r²SCAN run on near-interfacial V_O defect containing 2 added F atoms, a-HfO2 on a-InGa3Zn2O8, 2.0 Å into the amorphous HfO2 from interface 1 (remark: one site in one model; a metastable level in HSE06; the glass itself may hold the carrier; includes a wider rearrangement of the stack; the same calculation in HSE06 missed its lab check) finished: Et − Ev (+2/+1), a-InGa3Zn2O8 = 0.90 eV
HISS run on an O vacancy near the interface of amorphous Al2O3 on amorphous InGa3Zn2O8, 3.9 Å into the amorphous InGa3Zn2O8 from interface 2, at a site bonded to 2 Ga + 1 Zn (remark: one site in one model; a metastable level in HSE06; the same calculation in HSE06 missed its lab check) finished: Et − Ev (+1/0), a-InGa3Zn2O8 = 2.59 eV